Computed values

Task: estimate the r²SCAN+DMFT on the frontier bands at 600 K, paramagnetic result for LaMoO3 [Pnma] (bands: r2scan, kelvin: 600).
Answer: paramagnet's gap by DMFT on the frontier bands 1.9 eV and paramagnet's lasting local moment along one axis by DMFT on the frontier bands 2.9 μB

Q: What does r²SCAN+DMFT on the frontier bands at 600 K, paramagnetic give for La2MgMoO6 [P21/c] (bands: r2scan, kelvin: 600)?
A: The paramagnet's gap by DMFT on the frontier bands is 2.2 eV and the paramagnet's lasting local moment along one axis by DMFT on the frontier bands is 2 μB.

Task: estimate the r²SCAN+DMFT on the frontier bands at 600 K, paramagnetic result for monoclinic TiLiO2 [C2/m] (bands: r2scan, kelvin: 600).
Answer: paramagnet's gap by DMFT on the frontier bands 0.0 eV and paramagnet's lasting local moment along one axis by DMFT on the frontier bands 0.2 μB

Q: What does r²SCAN+DMFT on the frontier bands at 600 K, paramagnetic give for rhombohedral CuF3 [R-3c] (bands: r2scan, kelvin: 600)?
A: The paramagnet's gap by DMFT on the frontier bands is 2.9 eV and the paramagnet's lasting local moment along one axis by DMFT on the frontier bands is 2 μB.

Task: estimate the r²SCAN+DMFT on the frontier bands at 600 K, paramagnetic result for cubic AlNi2O4 [Fd-3m] (bands: r2scan, kelvin: 600).
Answer: paramagnet's gap by DMFT on the frontier bands 0.0 eV

Q: What does r²SCAN+DMFT on the frontier bands at 600 K, paramagnetic give for rhombohedral VMg4O5 [R-3m] (bands: r2scan, kelvin: 600)?
A: The paramagnet's gap by DMFT on the frontier bands is 5.3 eV and the paramagnet's lasting local moment along one axis by DMFT on the frontier bands is 3 μB.

In experiments on VO2 (monoclinic, P21/c), the band gap is 0.7 eV (low-temperature semiconducting phase).
Q: What does r²SCAN+DMFT on the frontier bands at 600 K with U = 3.6 eV and J = 0.47 eV, paramagnetic give for VO2 [P21/c] (u: 3.6, j: 0.47, bands: r2scan, kelvin: 600)?
A: The paramagnet's gap by DMFT on the frontier bands is 1.2 eV and the paramagnet's lasting local moment along one axis by DMFT on the frontier bands is 1 μB.